Computed values

WS2, sheet
functional: PBE+D3(BJ)
electron affinity: 3.77 eV